Computed values

P substituting for C in a sheet of C (1 in 32) was studied in DFT (PBEsol), where its net spin moment of the cell equals 1 μB and its largest spin moment on one atom equals 0.075 μB.
Neutral antisite Sb on the Se sublattice (SbSe) (next to 1 Bi and 5 Sb) in a sheet of Bi1 Sb3 Se2 Te4 (20-atom supercell) was studied in PBEsol+D3(BJ) (remark: doubtful), where its net spin moment of the cell equals 0.006 μB and its largest spin moment on one atom equals 0.001 μB.
A neutral Mg vacancy defect (VMg) (6-fold site) in Al2 Mg3 N4 (C2/c) (36-atom supercell) was studied in DFT (r2SCAN) (remark: doubtful: the moment doesn't fit the electron count, so bands are partly filled on this k-mesh), where its net spin moment of the cell equals 0.741 μB and its largest spin moment on one atom equals 0.172 μB.
Cu on the Zn site (CuZn) (site 3 of 4) in Mg1 O3 Zn2 (P3m1) (x_Cu = 8.33%) was studied in r2SCANh (remark: doubtful), where its net spin moment of the cell equals 1 μB and its largest spin moment on one atom equals 0.649 μB.
Within DFT (PBE), a neutral Zn vacancy defect (VZn) in K1 P1 Zn1 (P63/mmc) (24-atom simulation cell, -1% equibiaxial strain parallel to (0001)) (remark: doubtful) is found to have a net spin moment of the cell of 0.175 μB and a largest spin moment on one atom of 0.019 μB.
Within DFT (PBEsol), a neutral Ta interstitial (Ta_i) in La1 O8 Ta2 Y1 (P2) (24-atom supercell) is found to have a net spin moment of the cell of 1 μB and a largest spin moment on one atom of 0.194 μB.
S on the N site (SN) (site 2 of 4) in α-Si3N4 (P31c) (site fraction 1/16) was studied in revPBE, where its net spin moment of the cell equals 0.955 μB and its largest spin moment on one atom equals 0.167 μB.
P on the O site (PO) (next to 3 Cd and 1 Mg) in Cd1 Mg1 O3 Zn1 (P3m1) (site fraction 1/18) was studied in DFT (PBEsol), where its net spin moment of the cell equals 1.08 μB and its largest spin moment on one atom equals 0.346 μB.